crystal, symmetry, case, theory, remark, result
TiMn2Ga5, I4/mmm, -, vdW-DF-C09, -, mean density of states in a window of roughly ±0.2 eV centred on EF 0.431 states/eV per atom; spin polarization near the Fermi level -3.17 %; largest atomic spin magnetic moment 2.243 μB
tetragonal MgLaCu2Al, I-4m2, -, LDA, -, mean density of states in a window of roughly ±0.2 eV centred on EF 0.787 states/eV per atom
monoclinic ordered NiSe1.5S0.5, C2/m, "two-dimensional crystal, 2 layers", rVV10, -, mean density of states in a window of roughly ±0.2 eV centred on EF 0.546 states/eV per atom
Ba2Au, I4/mcm, "(100) surface, 15.7 Å film", r²SCAN, -, mean density of states in a window of roughly ±0.2 eV centred on EF 0.947 states/eV per atom
hexagonal RhNiP, P-62m, -, vdW-DF3-opt1, -, mean density of states in a window of roughly ±0.2 eV centred on EF 0.469 states/eV per atom
Hf2RhAu3, P4mm, -, HISS, -, mean density of states in a window of roughly ±0.2 eV centred on EF 0.313 states/eV per atom
tetragonal V5CoPt4, P4/mmm, "(110) facet, 7.5 Å film", r2SCAN+rVV10, -, mean density of states in a window of roughly ±0.2 eV centred on EF 1.175 states/eV per atom
tetragonal Hf3Mn2Fe, P4/mmm, "(101) facet, 11.8 Å film", HSE06, -, mean density of states in a window of roughly ±0.2 eV centred on EF 0.320 states/eV per atom; spin polarization near the Fermi level -30.37 %; largest atomic spin magnetic moment 4.204 μB
monoclinic PdTaF6, C2/m, "two-dimensional crystal, 1 layer", vdW-DF3-opt2, -, mean density of states in a window of roughly ±0.2 eV centred on EF 0.603 states/eV per atom
trigonal AlNbCN, P3m1, -, GGA-PBEsol, -, mean density of states in a window of roughly ±0.2 eV centred on EF 0.655 states/eV per atom; Fermi-surface average of vF 2.272 10⁵ m/s
cubic Ta4SiSe8, F-43m, "(001) facet, 15.5 Å film", r2SCAN+SOC, -, mean density of states in a window of roughly ±0.2 eV centred on EF 0.323 states/eV per atom
hexagonal MgIn2As2, P63/mmc, "(10-10) facet, 10.5 Å film", LDA, doubtful, mean density of states in a window of roughly ±0.2 eV centred on EF 0.621 states/eV per atom